First-principles data

DFT-PBEsol gives VCrMnGe (F-43m) (remark: doubtful) a C12 of 181.0 GPa, a C44 of 124.3 GPa, a highest spin magnetic moment among all atomic sites of 1.311 μB, a Poisson's ratio νH in the Hill approximation of 0.315, a polycrystalline longitudinal sound velocity of 6.577 km/s and a vt (polycrystal) of 3.418 km/s.
DFT-PBEsol gives MnRhCoSi (F-43m, No. 216) a C12 of 195.7 GPa, a C44 of 117.9 GPa, a highest spin magnetic moment among all atomic sites of 3.295 μB, a Poisson's ratio νH in the Hill approximation of 0.330, a polycrystalline longitudinal sound velocity of 6.489 km/s and a vt (polycrystal) of 3.271 km/s.
DFT-PBEsol gives TiMoCoAl (F-43m, No. 216) a C12 of 156.0 GPa, a C44 of 66.64 GPa and a Poisson's ratio νH in the Hill approximation of 0.396.
DFT-PBEsol gives RuCoCu2 (P4/mmm) a C12 of 188.4 GPa, a C13 of 175.9 GPa, a C33 of 249.9 GPa, a C44 of 115.9 GPa, a highest spin magnetic moment among all atomic sites of 1.727 μB and a Poisson's ratio νH in the Hill approximation of 0.351.
DFT-PBEsol gives Mn2IrSi (F-43m) a C12 of 213.8 GPa, a C44 of 143.7 GPa, a highest spin magnetic moment among all atomic sites of 2.851 μB, a Poisson's ratio νH in the Hill approximation of 0.316, a polycrystalline longitudinal sound velocity of 5.986 km/s and a vt (polycrystal) of 3.104 km/s.
DFT-PBEsol predicts that Rh2CoAl (Fm-3m, No. 225) has a C12 of 195.4 GPa, a C44 of 120.2 GPa, a highest spin magnetic moment among all atomic sites of 1.982 μB, a Poisson's ratio νH in the Hill approximation of 0.340, a polycrystalline longitudinal sound velocity of 5.934 km/s and a vt (polycrystal) of 2.924 km/s.
DFT-PBEsol gives CoPtNi2 (I4/mmm, No. 139) a C12 of 194.6 GPa, a C13 of 194.4 GPa, a C33 of 335.6 GPa, a C44 of 143.4 GPa, a highest spin magnetic moment among all atomic sites of 1.804 μB and a Poisson's ratio νH in the Hill approximation of 0.306.
DFT-PBEsol predicts that CoPt2Cu (P4/mmm) has a C12 of 121.5 GPa, a C13 of 190.7 GPa, a C33 of 302.3 GPa, a C44 of 126.1 GPa, a highest spin magnetic moment among all atomic sites of 1.970 μB and a Poisson's ratio νH in the Hill approximation of 0.311.
DFT-PBEsol predicts that Mn2FeSn (F-43m, No. 216) (remark: doubtful) has a C12 of 126.1 GPa, a C44 of 127.4 GPa, a highest spin magnetic moment among all atomic sites of 2.835 μB, a Poisson's ratio νH in the Hill approximation of 0.273, a polycrystalline longitudinal sound velocity of 5.407 km/s and a vt (polycrystal) of 3.020 km/s.
DFT-PBEsol gives WFePt2 (I4/mmm, No. 139) a C12 of 263.7 GPa, a C13 of 207.9 GPa, a C33 of 466.0 GPa, a C44 of 176.6 GPa, a highest spin magnetic moment among all atomic sites of 2.198 μB and a Poisson's ratio νH in the Hill approximation of 0.289.
DFT-PBEsol predicts that Mn2FeAs (F-43m, No. 216) has a C12 of 201.4 GPa, a C44 of 126.4 GPa, a highest spin magnetic moment among all atomic sites of 2.615 μB, a Poisson's ratio νH in the Hill approximation of 0.333, a polycrystalline longitudinal sound velocity of 6.289 km/s and a vt (polycrystal) of 3.144 km/s.
DFT-PBEsol predicts that VMnCoSi (F-43m, No. 216) has a C12 of 224.1 GPa, a C44 of 135.9 GPa, a highest spin magnetic moment among all atomic sites of 0.611 μB, a Poisson's ratio νH in the Hill approximation of 0.339, a polycrystalline longitudinal sound velocity of 7.245 km/s and a vt (polycrystal) of 3.579 km/s.
DFT-PBEsol predicts that Mn2ZnGa (Fm-3m) has a C12 of 154.1 GPa, a C44 of 113.6 GPa, a highest spin magnetic moment among all atomic sites of 2.340 μB and a Poisson's ratio νH in the Hill approximation of 0.395.
DFT-PBEsol gives V2CrCo (P4/mmm, No. 123) a C12 of 168.1 GPa, a C13 of 152.5 GPa, a C33 of 390.3 GPa, a C44 of 63.04 GPa, a highest spin magnetic moment among all atomic sites of 0.740 μB and a Poisson's ratio νH in the Hill approximation of 0.347.
DFT-PBEsol gives MoRu2Co (P-6m2) a C12 of 206.6 GPa, a C13 of 182.9 GPa, a C33 of 519.5 GPa, a C44 of 130.4 GPa, a highest spin magnetic moment among all atomic sites of 1.246 μB and a Poisson's ratio νH in the Hill approximation of 0.297.
DFT-PBEsol predicts that Np2NSb (R-3m, No. 166) has a C12 of 71.01 GPa, a C13 of 93.90 GPa, a C33 of 178.7 GPa, a C44 of 44.60 GPa, a highest spin magnetic moment among all atomic sites of 2.882 μB and a Poisson's ratio νH in the Hill approximation of 0.406.
DFT-PBEsol predicts that MnNi2Zn (I4/mmm, No. 139) has a C12 of 102.3 GPa, a C13 of 166.2 GPa, a C33 of 215.0 GPa, a C44 of 130.3 GPa, a highest spin magnetic moment among all atomic sites of 3.195 μB and a Poisson's ratio νH in the Hill approximation of 0.318.
DFT-PBEsol gives MnAu2Ag (I-4m2, No. 119) a C12 of 137.5 GPa, a C13 of 127.2 GPa, a C33 of 177.4 GPa, a C44 of 58.91 GPa, a highest spin magnetic moment among all atomic sites of 4.077 μB and a Poisson's ratio νH in the Hill approximation of 0.376.
DFT-PBEsol predicts that Pt2NiZn (I4/mmm, No. 139) has a C12 of 190.7 GPa, a C13 of 191.8 GPa, a C33 of 266.7 GPa, a C44 of 106.7 GPa, a highest spin magnetic moment among all atomic sites of 0.682 μB and a Poisson's ratio νH in the Hill approximation of 0.341.
DFT-PBEsol gives Ti2WSi2 (P4/mbm) (remark: doubtful) a C12 of 141.3 GPa.
DFT-PBEsol predicts that MnPd2Ga (I4/mmm, No. 139) has a C12 of 153.3 GPa, a C13 of 144.0 GPa, a C33 of 223.6 GPa, a C44 of 81.89 GPa, a highest spin magnetic moment among all atomic sites of 3.740 μB and a Poisson's ratio νH in the Hill approximation of 0.342.
DFT-PBEsol gives Fe2PtNi (I4/mmm, No. 139) a C12 of 199.3 GPa, a C13 of 170.5 GPa, a C33 of 347.0 GPa, a C44 of 129.0 GPa, a highest spin magnetic moment among all atomic sites of 2.743 μB and a Poisson's ratio νH in the Hill approximation of 0.304.
DFT-PBEsol gives MoFePtNi (I-4m2, No. 119) a C12 of 233.0 GPa, a C13 of 195.8 GPa, a C33 of 424.8 GPa, a C44 of 143.4 GPa, a highest spin magnetic moment among all atomic sites of 2.000 μB and a Poisson's ratio νH in the Hill approximation of 0.310.
DFT-PBEsol gives CoPt3 (I4/mmm, No. 139) a C12 of 230.4 GPa, a C13 of 211.7 GPa, a C33 of 364.5 GPa, a C44 of 129.5 GPa, a highest spin magnetic moment among all atomic sites of 1.924 μB and a Poisson's ratio νH in the Hill approximation of 0.328. Experimentally, CoPt3 (Cu3Au type, Pm-3m) has an ordered moment of 1.64 μB (for Co, atomically ordered).